| compound | system | theory | remark | energy of desorption of the gaseous product [eV] |
|---|---|---|---|---|
| SiO2(101) surface (α-cristobalite) bearing 4.9 OH/nm² as single silanols | reaction Ge-O-H* + Hf(NMe2)4 → Ge-O-Hf(NMe2)3* + HNMe2 (next cycle's ligand exchange; following O-H* + GeCl4 → O-GeCl3* + HCl and then O-GeCl3* + H2O → O-GeCl2(OH)* + HCl and then O-GeCl2(OH)* + H2O → O-GeCl(OH)2* + HCl and then O-GeCl(OH)2* + H2O → O-Ge(OH)3* + HCl; the grafted Ge is bonded to one O of the surface), 1.63 nm² surface cell | RPBE//r2SCAN+rVV10 | not checked against measurements; includes a rearrangement after desorption; other bonds change too | -0.73 |